Computed values

substrate-free Hf0.5Zr0.5O2 film with a thickness of 3 cation layers, cut parallel to the (111) plane of the polar Pca21 crystal, polar axis along c, alternating Hf and Zr planes, clean surfaces; HSE06 on r²SCAN+rVV10 geometries (remark: not checked against measurements; includes the effect of the field from its faces' net charge); excess energy per surface area (mean of both faces, relative to the crystal): 1.234 J/m²; energy relative to the bulk monoclinic (P21/c) phase: 649.1 meV per cation
substrate-free ZrO2 film with a thickness of 4 cation layers, cut parallel to the (001) plane of the polar Pca21 crystal, bulk P ∥ c, 2 H2O/face taken up in a 27 Å² cell, P+ and P− faces as cut; HSE06 on r²SCAN+rVV10 geometries (remark: not checked against measurements; the film left that phase as it relaxed, and what it became depends on the search); excess energy per surface area (mean of both faces, relative to the crystal and free H2O at 0 K): -0.131 J/m²; energy relative to the bulk monoclinic (P21/c) phase and free H2O at 0 K: 8.2 meV per cation